| crystal | symmetry | functional | atomic volume [A^3/atom] |
|---|---|---|---|
| Pd3CuZn | Cmcm | DFT (r2SCAN) | 13.8 |
| Cs2As2Te5 | #2 | r2SCAN+rVV10 | 39.0 |
| BaMn2AmO5 | #123 | r2SCAN+U | 13.4 |
| Hf3TaRu2 | #123 | DFT (r2SCAN) | 17.9 |
| CaNi2GeAs | #107 | DFT (r2SCAN) | 16.3 |
| Ba3Ga3As5 | R-3c | r2SCAN+rVV10 | 29.0 |
| Cs2CdZnSb2 | Ibam | r2SCAN+rVV10 | 34.1 |
| K2Cd2IrO6 | #12 | DFT (r2SCAN) | 15.5 |
| Ta6VFe | #139 | DFT (r2SCAN) | 16.6 |
| KMoBr6 | #15 | r2SCAN+U+rVV10 | 30.7 |
| TlIF4 | C2/c | DFT (r2SCAN) | 22.0 |
| Cs4InSbCl12 | #123 | r2SCAN+rVV10 | 30.2 |
| RaIn2O4 | #11 | DFT (r2SCAN) | 16.3 |
| RuSbAs | #10 | DFT (r2SCAN) | 19.3 |
| K2SnTeSe2 | #2 | r2SCAN+rVV10 | 34.4 |
| SrCa3Se4 | P4/mmm | r2SCAN+rVV10 | 27.0 |